Simulation summary

We ran r2SCAN on ordered Mg<sub>0.5</sub>Zn<sub>0.5</sub>Pd (331) (No. 225) and found that its surface energy σ is 1.38 J/m^2. We ran VASP (PBEsol) on GaSb:Be (N_Be = 10^20.18 cm⁻³, T<sub>growth</sub> = 700 °C, anion share = 0.6) (remark: in holes, at the solubility limit) and found that its log10 doping limit (cm⁻³) is 20.43. We ran r2SCAN+rVV10 on monoclinic thorium dicarbide (111) and found that its vacuum work function is 3.08 eV. Experimentally, ThC2 (C2/c) has a work function of 3.5 eV (thermionic). We ran r2SCAN on sodium lanthanum titanate (No. 11) and found that its D<sub>calc</sub> is 4.80 g cm⁻³, its formation energy with respect to competing phases is 29 meV per atom and its atomisation energy per atom is 6.43 eV atom⁻¹. When beryllium silicate (No. 148) is calculated with PBEsol, the D<sub>calc</sub> is 2.95 g cm⁻³. In the lab, it shows a density of 2.96 g/cm³ (phenacite, 298 K, X-ray diffraction). We ran r2SCAN on Eu2NH2 (P-3m1) and found that its E<sub>f</sub> is -0.84 eV atom⁻¹. We ran our DFT code (PBEsol) on SiO2: α-quartz with 1 Al, 1 C and 3 H added, and 2 Si removed, in charge state −1, structure b5dd07 and found that its energy relative to the initial configuration is -0.03 eV. When lithium zirconium chloride (No. 148) is calculated with HSE06, the calculated direct band gap is 4.93 eV.